Computed values

[r²SCAN+rVV10] amorphous MgAl2O4, one Kr atom, at one cell's bottleneck, in a ring of 4 Al, 1 Mg and 5 O atoms, centred 1.98 Å from the nearest atom of the undisturbed glass, closest contact Kr to O 2.49 Å, at the transition state (remark: a learned potential made the glass; bonds of the glass change; a lower path may be missing): harmonic vibrational frequency of the guest's highest mode with the glass atoms frozen = 250 1/cm, 2nd highest harmonic frequency of the guest (host atoms fixed) = 230 1/cm